formula, system, functional, remark, harmonic wavenumber [cm-1]
α-cristobalite SiO2(101) with a single-silanol density of 4.9 nm⁻², "band of the O-H stretch of OH bonded to Ga (one mode per cell) at the reacting site after the step Ga-O-H* + HfCl4 → Ga-O-HfCl3* + HCl (earlier: GaMe3 binds at O-H and loses Me as CH4, then H2O replaces the grafted group's Me with OH, releasing CH4 (twice)), slab model with a cell area of 1.6 nm²", GGA-PBEsol, such values missed their lab check in r2SCAN+rVV10; another conformer than in r2SCAN+rVV10; the product may have lower forms, 3734